Calculated properties

1. SnPd₂Ti₂ [R3̄m, No. 166], (101̄1) slab, 11.1 Å thin film: DFT-HSE06 WF 3.9 eV
2. TiPt2Al4 [R-3m], (10-11) surface, 10.9 Å film: DFT-HSE06 WF 4.4 eV
3. ZnSc₃N [R3̄c, No. 167]: DFT-PBEsol formation enthalpy -1.1 eV atom⁻¹
4. Sn₄NiLa₂ [Amm2, No. 38], (010) slab, 11.3 Å thin film: WC mean density of states in a window of roughly ±0.2 eV centred on E_F 0.786 states/eV per atom